Calculated properties

## Zr3TaSe7Te (Cm), neutral Zr interstitial, 36-atom cell
BEEF-vdW results
density of states within about 0.4 eV of the Fermi level: 0.358 states/eV per atom

## hexagonal WMoIr3Co3 (#187), Co-site Mn, on 1 of 9 sublattice sites
GGA-PBEsol results
density of states within about 0.4 eV of the Fermi level: 0.779 states/eV per atom
spin polarisation near the Fermi level: 1.03 %
net spin moment of the cell: 1.61 μB
largest spin moment on one atom: 0.397 μB

## orthorhombic Ru3Co3Ge2Si4 (#38)
HISS results
density of states within about 0.4 eV of the Fermi level: 0.199 states/eV per atom
spin polarisation near the Fermi level: 31.31 %
largest spin moment on one atom: 1.494 μB

## CdO (Fm-3m), Pd substituting for Cd, 1 in 16
N12 results
remark: doubtful: the average over energy may be far from the value at the Fermi level itself, and can even change the other way
density of states within about 0.4 eV of the Fermi level: 0.183 states/eV per atom

## C14 TaCo2, Co-site As (site 2 of 2), on 1 of 24 sublattice sites
GGA-PBEsol results
density of states within about 0.4 eV of the Fermi level: 1.321 states/eV per atom
net spin moment of the cell: 0.000 μB
largest spin moment on one atom: 0.000 μB

## RuPtNi2Al4 (P4mm)
GGA-PBEsol results
density of states within about 0.4 eV of the Fermi level: 0.405 states/eV per atom

## Pd2B (Pnnm), W substituting for Pd, 1 in 16
r2SCAN+SOC results
density of states within about 0.4 eV of the Fermi level: 0.323 states/eV per atom

## monoclinic V2Sn2S5Se3 (#6)
r2SCAN+D3(BJ) results
density of states within about 0.4 eV of the Fermi level: 0.433 states/eV per atom
spin polarisation near the Fermi level: 67.19 %
largest spin moment on one atom: 1.302 μB